## three-step thermal Ir ALD (Ir(acac)3 → O2 → NH3) on Ir(111), doses: 10 Pa for 2 s then 100 Pa for 10 s then 100 Pa for 10 s, with 5 s purges, acac: acetylacetonate
a mean-field microkinetic model on rev-vdW-DF2 (worse than guessing on published processes) results
remark: this model missed its lab check; the model has no sink for the precursor's carbon, so any that stays limits growth; etching; that may be false, as this functional puts deposition too far uphill; the outcome rests on a by-product's vapour pressure, which is very unsure; etching may be this functional's error
net Ir atom uptake per ALD cycle at 400 °C: -6.2 atoms/nm²